Calculated properties

## CsIn3 [No. 22]
HSE12+SOC results
calculated largest energy gap near the Fermi level: 0.319 eV
calculated HOMO-LUMO gap: 0.319 eV

## CuMnVO4 [No. 63]
DFT-PBEsol results
remark: not the ground state
calculated largest energy gap near the Fermi level: 0.396 eV
calculated HOMO-LUMO gap: 0.396 eV

## B1 strontia, substitutional erbium impurity at the strontium site (Er_{Sr}), Er doping level: 25%
DFT-HSE06 results
remark: doubtful
calculated largest energy gap near the Fermi level: 3.750 eV
calculated HOMO-LUMO gap: 0.000 eV
total spin magnetic moment of the cell: 2.74 Bohr magnetons
maximum atom-resolved spin moment: 2.740 Bohr magnetons
experiment: undoped SrO (Fm-3m): band gap = 5.8 eV

## MgMnC2O6 [No. 148], neutral magnesium antisite on the manganese site (Mg_{Mn}), periodic cell with 40 atoms
DFT-PBEsol results
calculated largest energy gap near the Fermi level: 2.274 eV
calculated HOMO-LUMO gap: 2.274 eV